With r²SCAN, we obtain for YZr2Ga2 in P4/mbm a magnetic moment of 0.2 μB per atom.

Calculations on Al<sub>3</sub>FeNi<sub>6</sub> in P2<sub>1</sub>/m with r²SCAN yield a magnetic moment of 0.5 μB per atom.

With r²SCAN, we obtain for La<sub>6</sub>MgSi<sub>2</sub> in Immm a magnetic moment of 0.1 μB per atom.

With r²SCAN, we obtain for B<sub>2</sub>Mg<sub>2</sub>MnRh<sub>5</sub> in P4/mbm a magnetic moment of 0.0 μB per atom.

With r²SCAN, we obtain for Co<sub>3</sub>Ga<sub>2</sub>Mo in P4/mmm a magnetic moment of 0.0 μB per atom.

Calculations on Ba<sub>2</sub>IrMnO<sub>6</sub> in Fm-3m with r²SCAN+U yield a magnetic moment of 0.2 μB per atom.

Calculations on CoGaRuY<sub>2</sub> in Imm2 with r²SCAN yield a magnetic moment of 0.3 μB per atom.

Calculations on Ag<sub>2</sub>FeO<sub>8</sub>RbV<sub>2</sub> in P-3 with r²SCAN+U yield a magnetic moment of 0.0 μB per atom.

With r²SCAN, we obtain for La2Mg3Co2Al in Cm a magnetic moment of 0.0 μB per atom.

Calculations on FePt<sub>5</sub> in Amm2 with r²SCAN yield a magnetic moment of 0.9 μB per atom.

With r²SCAN, we obtain for Na<sub>6</sub>O<sub>6</sub>Os in R-3 a magnetic moment of 0.0 μB per atom.

With r²SCAN, we obtain for Co<sub>5</sub>Hf<sub>4</sub>Mg in P4/mmm a magnetic moment of 0.0 μB per atom.

With r²SCAN, we obtain for Cs<sub>2</sub>O<sub>12</sub>PaPt<sub>3</sub> in R-3m a magnetic moment of 0.2 μB per atom.

With r²SCAN+U, we obtain for Ba<sub>4</sub>MnO<sub>12</sub>Ta<sub>3</sub> in Im-3m a magnetic moment of 0.2 μB per atom.

Calculations on FeGa<sub>3</sub>Sc in Pm-3m with r²SCAN yield a magnetic moment of 0.0 μB per atom.

With r²SCAN, we obtain for Mo<sub>5</sub>Nb<sub>6</sub>V in Immm a magnetic moment of 0.0 μB per atom.